Simulation summary

We ran r2SCAN+rVV10 on rhombohedral Au₃Cs₂P₂H [R-3m] and found that its mean atomic volume is 27.8 A^3/atom.